Calculations on Sc6TeSe (Amm2, #38) ((001) biaxial strain, ε = +3%) with LAK yield a theoretical energy gap of 0.0 eV.
Calculations on CaBAsO5 (P3_121, #152) (keeping the CaBPO5 lattice) with r2SCAN (remark: doubtful) yield a hole eff. mass (directional harmonic avg.) of 1.361 m_e.
With r2SCAN, we obtain for Hf3NbC2Si2 (P3m1, #156) a reflectivity R(λ = 589 nm) of 47.76 %, a refractive index at a wavelength of 589 nm of 3.376, a refractive index at a wavelength of 193 nm of 2.079 and a 193 nm extinction coefficient of 2.012.
Calculations on Mg3Cu2Zn2P4 (P-3m1) with HSE06 (remark: doubtful: it includes the strain energy of another functional's geometry) yield a formation energy per atom of -0.5 eV/atom.
Calculations on MgCd2SnS4 (magnesium cadmium tin sulfide) (Imm2, #44) with rev-vdW-DF2 yield a theoretical energy gap of 0.0 eV.
Calculations on Ge2H6O2S (Cmcm, #63) (uniaxial strain ε = -2.25% along [010]) with DD-r2SCANH yield a theoretical minimum direct band gap of 5.953 eV.
Calculations on the Au-Cu-Li compound Au4Cu2Li3 (C2/m, #12) with SOGGA (remark: doubtful: it includes the strain energy of another functional's geometry) yield a formation energy per atom of -0.3 eV/atom.
Calculations on the Mo-Co-Cu compound Mo3Co3Cu (R3m, #160) (P = 12 GPa) with PBEsol yield a mean atomic volume of 12 Å3/atom.
With PET-OMAD-S (machine-learned potential), we obtain for Sn2SiC (R3m) a mean atomic volume of 19 Å3/atom.
With PBEsol, we obtain for MnFe5Pd2 (I4/mmm) a mass per unit volume of 9.036 g/cm³, an average nearest-neighbour interatomic distance of 2.547 angstrom, an a-axis lattice constant of 5.095 angstrom, a lattice parameter c of 7.746 angstrom and an average Pd-site bond length (8 nearest neighbors) of 2.596 angstrom.
Calculations on Al3S4 (C2/m) (on the lattice of Sc3S4) with r2SCAN yield an average nearest-neighbour interatomic distance of 2.428 angstrom and an average Al-site bond length (6 nearest neighbors) of 2.559 angstrom.
Calculations on InAl5As5Sb (Cm, #8) (uniaxial strain ε = +0.8% along [010]) with PBEsol yield a theoretical minimum direct band gap of 0.941 eV.